{"formula": "bare TiSi₂ (001) substrate (C54 phase)", "case": "O atom (bonded to H and C, and to Ti of the surface) of intact adsorbed EtOH, adsorbate coverage of 0.64 per nm²", "xc": "RPBE ΔSCF on r²SCAN+rVV10 geometries", "remark": "not checked against measurements; the thin slab distorts; the surface is metastable, as it has a lower form", "core-level O 1s binding-energy shift (relative to O bonded to H and C in gaseous EtOH, after adding the adsorbate-free surface's work function) [eV]": -1.03}
{"formula": "am-InGaZnO₄", "case": "O atom (neighbours Zn at 2.03 Å (which has 5 O), In at 2.16 Å (5 O), Zn at 2.17 Å (5 O), In at 2.27 Å (5 O); 2.69 Å from the defect) at interstitial H (charge -1; as H on metal; nearest metals In at 1.9 Å, In at 2.0 Å, Zn at 3.3 Å, Zn at 3.3 Å and Ga at 3.3 Å)", "xc": "r²SCAN ΔSCF", "remark": "not checked against measurements; a learned potential made the glass; usually not the lowest form at this charge; without the cell's charged background, about 0.2 eV higher per unit of positive charge", "core-level O 1s binding-energy shift (relative to its element's mean in the defect-free film) [eV]": -0.89}